{"compound": "SiH3 on clean Si(100)-p(2×2) with buckled dimers", "system": "coverage 0.85 per nm², reacted: split into SiH (on Si) and 2 × H (on Si), 2 Si-H bonds opened", "method": "ωB97M-V//r²SCAN+rVV10", "remark": "the same calculation in r2SCAN+rVV10 missed its lab check; other products may be lower", "energy of reactive adsorption from the gas phase, negative for exothermic adsorption [eV]": -3.70}
{"compound": "V(NMe2)4 adsorbed on α-cristobalite SiO2(101) with 4.9 single silanols per nm²", "system": "coverage 0.61 per nm², reacted: VC8H26N4 (with H2 from the surface, on O)", "method": "RPBE-D3//r²SCAN+rVV10", "remark": "the same calculation in r2SCAN+rVV10 missed its lab check; other products may be lower", "energy of reactive adsorption from the gas phase, negative for exothermic adsorption [eV]": -1.94}
{"compound": "tBuCOOH adsorbed on amorphous HfO2 with 6.7 OH per nm²", "system": "coverage 0.84 per nm², reacted: split into C5H9O2 (on Hf) and H (on O), 1 O-H bond opened", "method": "ωB97M-V//r²SCAN+rVV10", "remark": "not checked against measurements; one small patch, and a learned potential made the glass; other products may be lower", "energy of reactive adsorption from the gas phase, negative for exothermic adsorption [eV]": -1.74}